Simulation summary

In experiments on unstrained BaO (Fm-3m), the refractive index is 1.98 (at 589.3 nm, 293 K).
Q: What does HSE06+BSE give for rock-salt BaO (uniaxial [001] strain of +2.4%)?
A: The BSE refractive index at 589 nm is 2.153.